Calculated properties

## CoZrGe (space group #129)
PBEsol results
formation energy: -0.76 eV/atom

## FeLiF6 (space group #148)
LDA results
formation energy: -2.36 eV/atom

## Sn5CoLa (space group #123)
SCAN+rVV10 results
formation energy: -0.33 eV/atom

## Al4Ga3ZnLa2 (space group #115)
PBEsol results
formation energy: -0.47 eV/atom

## In2ScYN4 (space group #123)
PET-OMat-S (machine-learned potential) results
formation energy: -0.74 eV/atom

## K2AsOF5 (space group #107)
r2SCAN+D4 results
formation energy: -2.56 eV/atom

## GaRuZr (space group #74)
LDA results
remark: doubtful: it includes the strain energy of another functional's geometry
formation energy: -0.53 eV/atom

## PtTiGe (space group #187)
SevenNet-l3i5 (machine-learned potential) results
formation energy: -0.74 eV/atom

## AuPdLaCa (space group #38)
PBEsol+SOC results
remark: doubtful: it includes the strain energy of another functional's geometry
formation energy: -0.76 eV/atom

## NbTe (niobium monotelluride) (space group #187)
MS2 results
formation energy: -0.26 eV/atom

## RuLu2P (space group #38)
HSE06 results
formation energy: -1.04 eV/atom

## Al3Co3VNb2Li3 (space group #44)
r2SCAN results
formation energy: -0.28 eV/atom